Calculated properties

Compound  Space group  System  Functional  Remark  Energy of formation [eV]
Mo$_3$Re  P4/mmm  neutral vacancy on the Mo sublattice (V$_\text{Mo}$) (next to 8 Mo), 32-atom simulation cell, Re-rich chemical potentials  r²SCAN  -  2.32
Ni4AuCuSn2  R-3m  neutral Cu-on-Au antisite, 32-atom cell, from the pure elements  GGA-PBE  doubtful: it includes the strain energy of another functional's geometry  -0.40
MAX-phase Ti$_2$AlN  -  neutral vacancy on the Ti sublattice (V$_\text{Ti}$), relative to the pure elements, supercell of 32 atoms  GGA-PBE  doubtful: it includes the strain energy of another functional's geometry  3.44
Ca$_2$Al$_3$As$_3$  P4mm  neutral vacancy on the Al sublattice (V$_\text{Al}$) (10-fold site), relative to the pure elements, supercell of 32 atoms  GGA-PBEsol  -  0.66